First-principles data

## LiIrS2 (space group P3m1)
r2SCAN+rVV10 results
crystallographic density Dx: 6.42 g/cc
decomposition energy (negative if stable): 88 meV/atom
crystal binding energy relative to isolated atoms: 4.64 eV per atom

## Tm2TeS2 (space group P-3m1)
r²SCAN results
V/N: 25.5 A^3/atom